crystal; system; method; remark; in-plane IR intensity per cell (x + y) [km/mol]
hydroxylated (101) face of α-cristobalite SiO2 with 4.9 OH nm⁻² present as single silanols; "band of the bend of OH bonded to Hf (the lower in wavenumber of 2 such; one mode per cell) at the reacting site after the step O-Hf(C5H5)(OH)2* + H2O → O-Hf(OH)3* + CpH (earlier: HfCp(NMe2)3 binds at O-H and loses NMe2 as HNMe2, then H2O replaces the grafted group's NMe2 with OH, releasing HNMe2 (twice)), cell area 1.6 nm²"; DFT-PBEsol; "not checked against measurements; the product may have lower forms; rough, from few k-points"; 150